DFT results

strontium-doped tetragonal Hf₀.₅Zr₀.₅O₂ (space group P42/nmc) with Sr on 3.12% of its cation sites and compensating vacancies on 1.56% of its O sites, coherent with the (001) plane of the polar phase at 0% biaxial strain, in its own most stable orientation, one SQS supercell (Zr₁₆Hf₁₅SrO₆₃)
functional: LDA
remark: the same calculation in r2SCAN+rVV10 missed its lab check; the tetragonal cell is distorted, and is tetragonal only on average
energy relative to the polar Pca21 film: 33.2 meV per formula unit

zinc-blende gallium monophosphide (space group F4̄3m), N–H defect pair (N_P–Hᵢ), charge 0, spin 1/2, about C3v symmetry, nucleus: P with 4 Ga at 2.36 Å, 9.97 Å from the atom with the most spin, mean of 3 alike
functional: HSE06
net spin on the atom (in its Voronoi cell): 0.001 electrons

IrO2 (space group P42/mnm), Be on O's site, rich limits set by the pure elements or spontaneous vacancies, ignoring other compounds
functional: optB86b-vdW on r2SCAN geometries
remark: not checked against measurements
solution energy (Ir-rich, Be from bulk Be): 0.53 eV
solution energy (O-rich, Be from bulk Be): 1.95 eV

pristine Al(111), ordered monolayer of the thiol C12H10S (R-SH → RS* + ½ H2, R = biphenyl-4-yl), molecules packed at 4.15 per nm², 2 to a cell
functional: BEEF-vdW on rev-vdW-DF2 geometries
remark: not checked against measurements; a thicker slab binds a little more weakly
reaction energy per molecule (from the uncoated surface and the gas, negative if favourable): -1.31 eV

monoclinic indium gallium zinc oxide (InGaZnO₄) (space group P2/m), Sn–Zn defect pair (Sn_Ga–Zn_Ga), cation-ordered structure, total magnetic moment 1 μB for q = +1 and 0 μB for q = 0
functional: DD-r2SCAN
remark: such values missed their lab check
vertical emission energy if radiative (electron capture at charge +1): 1.95 eV
vertical photoionization energy (hole release from charge +1): 2.14 eV

C (space group Fd-3m), S on C's site next to S on C's site, in its lowest form at each charge
functional: DD-r2SCAN
lowest principal value of the elastic dipole (positive if it expands the crystal) (charge 0): 30.8 eV
middle principal value of the elastic dipole (positive if it expands the crystal) (charge 0): 30.8 eV
highest principal value of the elastic dipole (positive if it expands the crystal) (charge 0): 74.9 eV

a-Al₂O₃ (7.2 OH/nm²), C atom (bonded to 2 H, O and C; one of 4 alike) of intact adsorbed Hf(OEt)4, surface coverage 0.45 nm⁻²
functional: r2SCAN ΔSCF on r2SCAN+rVV10 geometries
remark: its lab check passed, but had no case like this; one small patch, and a learned potential made the glass; the surface is metastable, as it has a lower form; a bond of the surface opens
core-level C 1s binding energy (from the vacuum level of the adsorbate-free surface, calibrated to one measured line): 290.85 eV

surface reaction HCOOH_ads → CHOH_ads + O_ads on Mo(110) with 1.7 × 10¹⁴ cm⁻² of preadsorbed (CH₃)₃CN, A = 1.75 nm²
functional: harmonic transition-state theory on optB88-vdW//rev-vdW-DF2
remark: the same calculation in rev-vdW-DF2 missed its lab check on clean surfaces' barriers
log10 of the forward rate constant in s⁻¹ (200 °C): 9.2
log10 of the forward rate constant in s⁻¹ (300 °C): 9.9
log10 of the forward rate constant in s⁻¹ (400 °C): 10.4
log10 of the backward rate constant in s⁻¹ (300 °C, per site at unit coverages): -1.2

a-In-Zn-O (cation ratio In:Zn = 1:2), Zn atom (bonded to 4 O; 2.77 Å from the defect) at an O vacancy holding one H (charge -1; as H on metal; the missing O was bonded to 4 Zn; nearest metals Zn at 1.6 Å, Zn at 1.6 Å, Zn at 1.8 Å, Zn at 2.1 Å and Zn at 3.3 Å)
functional: r2SCAN
remark: such values missed their lab check; a learned potential made the glass; it may ionize in a larger cell; metals trap two of the electrons, and in HSE06 such forms are almost never as stable as charge +1
quadrupole coupling C_Q of ⁶⁷Zn: 15.6 MHz
field-gradient asymmetry η: 0.70

reaction Ni(tmeda)Cl2* → Ni(CH3N(CH2)CH2CH2N(CH3)CH3)Cl2* + H* on Al-terminated NiAl(100), tmeda: tetramethylethylenediamine
functional: harmonic transition-state theory on rev-vdW-DF2
remark: this method missed its lab check on barriers; the program warned about an electronic state; the barrier may be far too high, as the path may not begin at the reactant's lowest pose; it probably has a faster way to split
log10 of the forward rate constant in s⁻¹ (200 °C): -1.0
log10 of the forward rate constant in s⁻¹ (300 °C): 1.8
log10 of the forward rate constant in s⁻¹ (400 °C): 3.7
log10 of the backward rate constant in s⁻¹ (300 °C, per site at unit coverages): -6.5
log10 of the reaction probability per collision from the gas (300 °C): 0.0

gas-phase silylation Ru(Me-amd)2(CO)2 + SiH2Cl2 → Ru(Me-amd)(SiHCl2)(CO)2 + HMe-amd, HMe-amd: N,N'-dimethylacetamidine, Me-amd: N,N'-dimethylacetamidinate
functional: PBE0-D3(BJ)//ωB97X-D3(BJ)
remark: not checked against measurements; part of the path wasn't followed, so the barrier may be higher
activation enthalpy at 298 K (from separated reactants, singlet path): 31.6 kJ/mol

zinc-blende phase of Al₀.₇₅Sc₀.₂₅N in which silicon substitutes for 4.17% of the cations and carbon for 4.17% of the anions, zero pressure, one Al₃₄Sc₁₂Si₂C₂N₄₆ SQS
functional: HSE06 on r2SCAN+rVV10 geometries
remark: this method missed its lab check
computed band gap (counting any defect levels): 3.38 eV

Ga-Gd co-doped h-BN-like AlN (16.7% Ga, 16.7% Gd of cation sites), constrained to be planar, zero pressure, one Al₃₂Ga₈Gd₈N₄₈ SQS
functional: r2SCAN+rVV10
effective coordination number of N: 3.9
mean bond length of N: 1.985 Å

rutile germanium(IV) oxide, substitutional Pt impurity at the Ge site (Pt_Ge), charge +1, spin 1/2, about D2h symmetry, nucleus: O with 3 Ge at 1.88 to 1.90 Å, 3.92 Å from the atom with the most spin, mean of 8 alike
functional: PBEsol on HSE06 geometries
isotropic ¹⁷O hyperfine coupling a: -0.21 MHz
axial ¹⁷O hyperfine coupling b (A∥ = a + 2b): -0.93 MHz
quadrupole coupling eQVzz/h of ¹⁷O: 7.78 MHz
net spin on the atom (in its Voronoi cell): 0.005 electrons

2H-aluminium nitride, substitutional Co impurity at the Al site (Co_Al), charge -2, spin 1, about C1 symmetry, nucleus: Al with 4 N at 1.81 to 1.94 Å, 3.01 Å from the atom with the most spin
functional: DD-PBE0 on HSE06 geometries
remark: the isotropic part lacks core polarization
isotropic ²⁷Al hyperfine coupling a: 2.29 MHz
axial ²⁷Al hyperfine coupling b (A∥ = a + 2b): 0.81 MHz

α-cristobalite SiO2(101) with 4.9 single silanols per nm², C atom (in C6H18HfN3; bonded to 3 H and N; one of 2 alike) of the adsorbed product of the step O-Hf(NEtMe)3* + NH3 → O-Hf(NH2)(NEtMe)2* + HNEtMe (earlier: Hf(NEtMe)4 binds at O-H and loses NEtMe as HNEtMe), coverage 0.61 per nm²
functional: PBEsol ΔSCF on r2SCAN+rVV10 geometries
remark: not checked against measurements; the product may have lower forms
core-level C 1s binding-energy shift (relative to C bonded to 3 H and N in gaseous Hf(NEtMe)4, a mean over 4 such atoms): -0.03 eV

Y,Ge-codoped polar orthorhombic (Pca2_1) HfO₂ with Y on 12.5% and Ge on 6.25% of the cation sites and compensating vacancies on 3.12% of the O sites, zero stress, single Hf₂₆Y₄Ge₂O₆₂ SQS, single domain, axis 1 ∥ long axis, axis 3 ∥ P (fluorite reference)
functional: r2SCAN+rVV10
remark: not checked against measurements
elastic constant C44: 63 GPa
elastic constant C55: 68 GPa
elastic constant C66: 100 GPa

RuAl (110) surface, no adsorbates, etch step CH3Cl(g) → CH3 (on 1 Al and 2 Ru) + Cl (on 2 Ru) (CH3Cl breaking its C-Cl bond), cell area 1.00 nm²
functional: r2SCAN+rVV10
remark: r2SCAN+rVV10's magnetism here may be an artefact
Cl-C distance at the transition state (a bond that the reaction breaks): 2.37 Å
lower bound on the transition state's imaginary frequency: 287 cm-1

wurtzite gallium mononitride, Fe–Mg defect pair (Fe_Ga–Mg_Ga), charge 0, spin 2, about Cs symmetry, nucleus: Mg with 4 N at 2.02 to 2.14 Å, part of the defect, 3.15 Å from the atom with the most spin
functional: r2SCAN on HSE06 geometries
remark: the isotropic part lacks core polarization
isotropic ²⁵Mg hyperfine coupling a: -0.66 MHz
axial ²⁵Mg hyperfine coupling b (A∥ = a + 2b): -0.12 MHz

bare hexagonal La₂O₃(0001), ordered monolayer of the amine C8H19N (R-NH2 → RNH2*, R = octyl)
functional: r2SCAN+rVV10 on rev-vdW-DF2 geometries
remark: this kind of calculation missed its lab check
packing density with the lowest energy per molecule (out of 2.99, 3.74 and 4.99): 3.74 molecules/nm²

β-Si3N4(0001) with 6.0 NH2 and 6.0 NH per nm², band of the wag of NH2 bonded to Hf and Si (mixed with the twist of NH2 bonded to Hf and Si; the higher in wavenumber of 2 such; one mode per cell) at the reacting site before the step N-HfCl2(NH2)* + NH3 → N-HfCl(NH2)2* + HCl (earlier: HfCl4 binds at N-H and loses Cl as HCl, then NH3 replaces the grafted group's Cl with NH2, releasing HCl), 1.5 nm² cell
functional: rev-vdW-DF2
remark: such values missed their lab check in r2SCAN+rVV10
harmonic wavenumber: 996 cm-1

otherwise hydrogen-terminated Si(110) surface, band of the bend of SiH bonded to three Si (4 modes per cell) at the reacting site after the step H2O(g) → OH* + H* (at two bonded surface atoms (bare Si and bare Si)), simulation cell of 1.3 nm²
functional: r2SCAN+rVV10
remark: the product may have lower forms
harmonic wavenumber (intensity-weighted mean): 634 cm-1
harmonic wavenumber with D in place of H: 478 cm-1

isolated Zr adatom on Rh(111)
functional: transition-state theory on PBEsol
remark: the same calculation in r2SCAN+rVV10 missed its lab check on barriers
rate per path of hopping in the easiest direction (25 °C): 1.8e+07 s⁻¹
rate per path of hopping in the easiest direction (100 °C): 1.9e+08 s⁻¹
rate per path of hopping in the easiest direction (250 °C): 2.8e+09 s⁻¹
rate per path of hopping in the easiest direction (400 °C): 1.2e+10 s⁻¹

ordered Hf₀.₅Zr₀.₅O₂ (space group Pc), Si–Si defect pair (Si_Hf–Si_Hf), atomically ordered alloy, global-minimum geometry for each charge state q
functional: r2SCAN
remark: not checked against measurements
relaxation volume (charge 0): -8.5 Å³
slope of the formation energy with tensile biaxial strain in the (001) plane (charge 0): -24 meV/%
slope of the formation energy with tensile strain under uniaxial stress along [100] (charge 0): -114 meV/%